Computed values

r2SCAN+rVV10 predicts that TiMo2S6 [P-31m, trigonal] (on the lattice of TiSn2S6) has a magnetization M of 0.4 μ_B/atom.
PBEsol+SOC predicts that ZrNbCoSi2 [I-4m2] has a magnetization M of 0.3 μ_B/atom.
HSE06 hybrid DFT gives CuAlF6 [P-3, trigonal] (-0.8% biaxial strain in the (0001) plane) (remark: doubtful) a magnetization M of 0.1 μ_B/atom.
BEEF-vdW predicts that V3RuNi3Si5 [R3m, rhombohedral] has a magnetization M of 0.1 μ_B/atom.